Calculated properties

Ba<sub>2</sub>Pd<sub>6</sub>ZnP (R-3m) | DFT (r2SCAN) | wavelength of the reflectance dip 520 nm | R at the reflectance dip 48 %
Ti2SiC (P63/mmc) | DFT (r2SCAN) | rigidity modulus 128 GPa | Young's modulus E 309 GPa | Poisson's ratio σ 0.21 | density 4.39 g cm⁻³ | K 174 GPa | universal anisotropy 0.08
Mn3SbTe3 (P63/m) | r2SCAN+rVV10 | density of states at the Fermi energy 0.34 per eV per atom
ZrTeSe (P6<sub>3</sub>mc) | hybrid DFT (HSE06) | computed bandgap 0.24 eV